We ran r2SCAN on Cd<sub>2</sub>MgO<sub>3</sub> in Cmc2<sub>1</sub> and found that its density is 5.603 g/cm^3, its average nearest-neighbour interatomic distance is 2.042 Å, its lattice parameter along the a axis is 10.58 Å, its lattice parameter b is 6.099 Å, its lattice constant c is 5.456 Å and its average distance between Cd and its 4 nearest neighbours is 2.215 Å.

We ran PBEsol on Y<sub>2</sub>TaNbO<sub>8</sub> in P2 and found that its density is 6.652 g/cm^3, its average nearest-neighbour interatomic distance is 1.973 Å, its lattice parameter along the a axis is 5.098 Å, its lattice parameter b is 5.406 Å, its lattice constant c is 5.283 Å and its cell angle beta (conventional cell) is 96.48 deg.

We ran r2SCAN on FePdPt3 in Cm and found that its density is 16.83 g/cm^3, its average nearest-neighbour interatomic distance is 2.723 Å, its lattice parameter along the a axis is 8.675 Å, its lattice parameter b is 3.910 Å, its lattice constant c is 6.133 Å and its cell angle beta (conventional cell) is 134.8 deg.

We ran HSE06 on Li<sub>2</sub>V<sub>2</sub>Os<sub>2</sub>SnPb in P-4m2 and found that its density is 11.42 g/cm^3, its average nearest-neighbour interatomic distance is 2.677 Å, its average distance between Sn and its 8 nearest neighbours is 2.669 Å and its average distance between Pb and its 8 nearest neighbours is 2.705 Å.

We ran PBEsol on Al<sub>5</sub>PSb<sub>2</sub>As<sub>2</sub> in Cm and found that its density is 3.754 g/cm^3, its average nearest-neighbour interatomic distance is 2.472 Å, its lattice parameter along the a axis is 21.41 Å, its lattice parameter b is 4.123 Å, its lattice constant c is 5.822 Å and its cell angle beta (conventional cell) is 105.8 deg.

We ran r2SCAN on InGa<sub>3</sub>AlP<sub>4</sub>Sb in Pm and found that its density is 4.323 g/cm^3, its average nearest-neighbour interatomic distance is 2.400 Å, its lattice parameter along the a axis is 6.958 Å, its lattice parameter b is 4.019 Å, its lattice constant c is 16.56 Å and its cell angle beta (conventional cell) is 98.13 deg.

When Ag<sub>3</sub>GeTe<sub>4</sub> in Pmn2<sub>1</sub> is calculated with r2SCAN, the density is 6.073 g/cm^3, the average nearest-neighbour interatomic distance is 2.667 Å, the lattice parameter along the a axis is 8.677 Å, the lattice parameter b is 7.710 Å, the lattice constant c is 7.411 Å and the average distance between Ge and its 4 nearest neighbours is 2.618 Å.

We ran PBEsol on CrIn2Se2S2 in Imma and found that its density is 5.216 g/cm^3, its average nearest-neighbour interatomic distance is 2.485 Å, its lattice parameter along the a axis is 7.611 Å, its lattice parameter b is 7.870 Å, its lattice constant c is 10.71 Å and its average distance between Se and its 4 nearest neighbours is 2.620 Å.

When Mo6CoIr in Pm-3 is calculated with r2SCAN, the density is 11.45 g/cm^3, the average nearest-neighbour interatomic distance is 2.512 Å, the average distance between Ir and its 12 nearest neighbours is 2.765 Å and the average distance between Co and its 12 nearest neighbours is 2.749 Å.

We ran PBEsol on Sb<sub>4</sub>In<sub>2</sub>SeS<sub>7</sub>Cl<sub>2</sub> in P1 and found that its density is 5.105 g/cm^3, its average nearest-neighbour interatomic distance is 2.665 Å, its lattice parameter along the a axis is 6.434 Å, its lattice parameter b is 7.708 Å, its lattice constant c is 8.222 Å and its average distance between Se and its 3 nearest neighbours is 2.744 Å.

When Rb<sub>4</sub>In<sub>4</sub>PoTe<sub>3</sub> in Cm is calculated with r2SCAN, the density is 4.776 g/cm^3, the average nearest-neighbour interatomic distance is 3.211 Å, the lattice parameter along the a axis is 9.068 Å, the lattice parameter b is 11.04 Å, the lattice constant c is 9.934 Å and the cell angle beta (conventional cell) is 103.2 deg.

When Ta<sub>5</sub>Nb<sub>2</sub>MoC<sub>8</sub> in Pm is calculated with r2SCAN, the density is 11.71 g/cm^3, the average nearest-neighbour interatomic distance is 2.236 Å, the lattice parameter along the a axis is 6.061 Å, the lattice parameter b is 5.716 Å, the lattice constant c is 6.061 Å and the cell angle beta (conventional cell) is 120.0 deg.

When Ga<sub>2</sub>Al<sub>2</sub>Te<sub>3</sub>Se<sub>3</sub> in P1 is calculated with HSE06, the density is 4.753 g/cm^3, the average nearest-neighbour interatomic distance is 2.489 Å, the lattice parameter along the a axis is 6.875 Å, the lattice parameter b is 7.015 Å, the lattice constant c is 7.125 Å and the average distance between Te and its 2 nearest neighbours is 2.577 Å.

When In3GaS4 in Cm is calculated with r²SCAN+D3(BJ), the density is 4.478 g/cm^3, the average nearest-neighbour interatomic distance is 2.446 Å, the lattice parameter along the a axis is 16.24 Å, the lattice parameter b is 3.791 Å, the lattice constant c is 6.596 Å and the cell angle beta (conventional cell) is 97.91 deg.

When Cu4In3Sn3BiSb in Pm is calculated with r2SCAN, the density is 7.976 g/cm^3, the average nearest-neighbour interatomic distance is 2.738 Å, the lattice parameter along the a axis is 7.793 Å, the lattice parameter b is 4.511 Å, the lattice constant c is 15.43 Å and the cell angle beta (conventional cell) is 99.33 deg.

When AlGa<sub>3</sub>Sb<sub>4</sub>O<sub>16</sub> in C2 is calculated with r2SCAN, the density is 6.468 g/cm^3, the average nearest-neighbour interatomic distance is 1.948 Å, the lattice parameter along the a axis is 9.078 Å, the lattice parameter b is 11.14 Å, the lattice constant c is 6.717 Å and the cell angle beta (conventional cell) is 132.3 deg.